DFT (r2SCAN) run on interstitial N at the L1_2 Al3Sc Σ5 (310)[001] symmetric tilt grain boundary, boundary loaded with 0.95 solute atoms per nm² (remark: not checked against measurements) finished: segregation energy from the same sort of site in bulk Al3Sc (negative if bound) (most stable site) = -1.18 eV